Simulation summary

## (100) orthorhombic Ba1 La1 N1 O1 surface [Pca21], 11.1 Å thick
DFT-PBEsol results
ionization energy: 2.02 eV

## Hf5S8Se2 [C2/m], sheet, 2 layers
DFT (LDA) results
ionization energy: 6.25 eV

## (001) cubic calcium hexafluorotitanate surface [Fm-3m], 16.5 Å thick
SOGGA results
ionization energy: 9.24 eV

## (010) monoclinic P1 Sb1 Sn1 Zn1 surface [Cc], 12.7 Å thick
HISS results
ionization energy: 5.35 eV

## monoclinic Au3 O6 Tl1 [C2/m], nanosheet, layer count 2
MS-B86bl results
ionization energy: 6.41 eV

## (100) tetragonal Ag2 Ca1 S4 Sn1 surface [I-42m], 9.2 Å thick
optB88-vdW results
ionization energy: 5.76 eV

## Ag1 Br2 Cs1, (100)-cut slab, ~10 Å thick, outermost Ag replaced by Cu
DFT-HSE06 results
ionization energy: 5.86 eV

## (010) monoclinic B1 Cu1 S1 Se1 surface [Cc], 10.8 Å thick
DFT-HSE06 results
ionization energy: 5.93 eV

## Ag2SnTe3 [Cmc21], (100) surface, 13.5 Å film
DFT-HSE06 results
ionization energy: 5.29 eV

## (010) monoclinic B1 F6 K2 surface [Cm], 10.4 Å thick
DFT-r2SCAN results
ionization energy: 6.98 eV

## (010) orthorhombic Hf1 O8 Si1 Ti2 surface [Cmm2], 9.7 Å thick
DFT-r2SCAN results
ionization energy: 7.23 eV

## SrAuP [Cmc21], (100) surface, 12.0 Å film
DFT (LDA) results
ionization energy: 4.47 eV

## (100) orthorhombic Cd1 Mg1 Te3 Zn1 surface [Imm2], 8.9 Å thick
DFT-HSE06 results
ionization energy: 5.92 eV

## (311) cubic cuprous oxide surface [Pn-3m], 5.1 Å thick
vdW-DF2 results
ionization energy: 5.73 eV
expt.: Cu2O (Pn-3m): ionisation energy = 5.15 eV (photoemission threshold)

## (11-20) trigonal Br6 Hg1 Rb1 Sc1 surface [P312], 14.1 Å thick
optPBE-vdW results
ionization energy: 7.05 eV

## (100) tetragonal As1 Cd1 Cs1 surface [P4/nmm], 6.9 Å thick
DFT-r2SCAN results
ionization energy: 3.10 eV

## (100) orthorhombic Ag1 Cs3 F4 surface [Immm], 6.0 Å thick
HISS results
ionization energy: 4.64 eV

## monoclinic tungsten dichloride dioxide [Cc], nanosheet, number of layers: 1
HSE12s results
ionization energy: 9.18 eV

## In4AlAs5 [I-4], (100) surface, 14.2 Å film
N12-SX results
ionization energy: 4.79 eV

## (110) orthorhombic As2 Ba1 Ca1 Cd1 surface [Cmc21], 8.6 Å thick
DFT-r2SCAN results
ionization energy: 3.16 eV

## Cl3 Fr1 Tl1, (110)-cut slab, ~8 Å thick, outermost Cl replaced by Br
DFT-HSE06 results
ionization energy: 6.96 eV

## (010) monoclinic gadolinium tantalate surface [P2/c], 16.4 Å thick
DFT-PBEsol results
ionization energy: 7.36 eV

## (101) tetragonal Ba4 F10 Sn1 surface [I4/m], 10.3 Å thick
DFT-PBEsol results
ionization energy: 5.04 eV

## (010) orthorhombic ordered Mg0.5Cd0.5S surface [Pmmn], 13.2 Å thick
MS2 results
ionization energy: 5.46 eV

## AgHg2AlSe4 [I-42m], (100) surface, 6.0 Å film
DFT-r2SCAN results
ionization energy: 6.16 eV

## tellurium trioxide, nanosheet
DFT-PBEsol results
ionization energy: 9.21 eV

## NaAlF4 [Cmcm], (110) surface, 7.1 Å film
DFT-PBEsol results
ionization energy: 8.17 eV

## CaPS3 [C2/m], sheet, 2 layers
rev-vdW-DF2 results
ionization energy: 6.97 eV

## (100) dittmarite-type KH2NiPO5 surface, 11.0 Å thick
HISS results
ionization energy: 7.42 eV

## monoclinic ordered W0.6Mo0.4S1.2Se0.8 [Cm], nanosheet, layer count 2
rev-vdW-DF2 results
ionization energy: 5.42 eV

## (010) orthorhombic silver aluminum sulfide surface [Pna21], 11.8 Å thick
mBEEF results
ionization energy: 6.47 eV

## (110) tetragonal As1 La1 Pt1 surface [I41md], 7.4 Å thick
WC results
ionization energy: 3.42 eV